Co<sub>4</sub>Pt<sub>2</sub>TiNiAl<sub>8</sub> (Imm2)
functional: DFT (PBE)
mean density of states in a window of roughly ±0.4 eV centred on E<sub>F</sub>: 0.546 states/eV per atom
mixing enthalpy with respect to Amm2 Co<sub>2</sub>PtNiAl<sub>4</sub> and Amm2 Co<sub>2</sub>PtTiAl<sub>4</sub>: 4.509 meV atom⁻¹

ordered NiGe<sub>0.5</sub>Si<sub>0.5</sub> (Pmc2<sub>1</sub>)
functional: DFT (r2SCAN)
remark: doubtful: it includes the strain energy of another functional's geometry
formation enthalpy: -0.35 eV atom⁻¹

α-MoSi<sub>2</sub>(110), 9.0 Å film
functional: DFT (r2SCAN)
surface formation energy: 2.28 J/m^2

ordered InAs<sub>0.75</sub>Sb<sub>0.25</sub> (I-42m)
functional: MACE-MPA-0 (machine-learned potential)
formation enthalpy: -0.20 eV atom⁻¹

AlCu, (11-20) surface slab, about 10 Å thick, with Sn for the outermost Al
functional: r2SCAN+D3(BJ)
mean density of states in a window of roughly ±0.2 eV centred on E<sub>F</sub>: 0.201 states/eV per atom

HfTeF<sub>2</sub> (P4/mmm), point defect Zr<sub>Hf</sub>, 1 in 8
functional: DFT (PBEsol)
lattice constant a: 4.134 Å
c-axis length: 5.481 Å
⟨d⟩ from the doped site to its 4 NNs: 2.081 Å
relative change in volume per atom: 0.185 %

ordered Mg<sub>0.25</sub>Zn<sub>0.75</sub>O(010) (Cm), 4.9 Å film
functional: DFT (r2SCAN)
ionization energy: 5.99 eV

HfZr<sub>2</sub>S<sub>6</sub> (C2/m)
functional: PBE+D3(BJ)
bulk modulus: 40 GPa

wurtzite CdS (P6<sub>3</sub>mc)
functional: DFT (PBEsol)
lattice constant a: 4.124 Å
c-axis length: 6.709 Å
experiment: a = 4.14, c = 6.71 Å (hexagonal)

BaSnS<sub>2</sub>(010) (P2<sub>1</sub>/c), 6.0 Å film
functional: PBE+D3
ionization energy: 3.70 eV

ferroelectric LiNbO3 (R3c), W substituting for Nb, 1 in 8
functional: SCAN
remark: doubtful
net spin magnetic moment per cell: 0.333 Bohr magnetons
maximum local spin moment: 0.167 Bohr magnetons

ordered In<sub>0.8</sub>Ga<sub>0.2</sub>Sb (I-4), point defect V<sub>In</sub> (q = 0), 30-atom cell, from the pure elements
functional: PET-OMat-S (machine-learned potential)
ΔE<sub>f</sub>: 2.09 eV

ilmenite-type LiAsO3 (R-3), neutral As vacancy, 40-atom cell, from the pure elements
functional: DFT (PBEsol)
remark: doubtful: it includes the strain energy of another functional's geometry
ΔE<sub>f</sub>: 11.81 eV

Ni<sub>3</sub>Sn<sub>2</sub> (Pnma)
functional: DFT (r2SCAN)
mean density of states in a window of roughly ±0.4 eV centred on E<sub>F</sub>: 0.532 states/eV per atom

ordered Ga<sub>0.5</sub>Al<sub>0.5</sub>N(11-20) (P3m1), 7.8 Å film
functional: HSE06@PBE
calculated min. direct gap: 3.504 eV

monoclinic In<sub>2</sub>Ge<sub>2</sub>O<sub>7</sub>, point defect N<sub>O</sub> (site 2 of 3), 7.14% N
functional: DFT (PBE)
remark: doubtful
maximum local spin moment: 0.301 Bohr magnetons